At the r2SCAN meta-GGA level, MoSi2 (C11b), (114)[1-10] symmetric tilt GB, Ru on Mo site (solute swapped for a Mo atom 2.1 Å from the plane of the boundary, one per 0.81 nm² of boundary area) (remark: not checked against measurements) shows a segregation energy relative to a substitutional site in bulk MoSi2 (negative = favorable segregation) of -0.60 eV.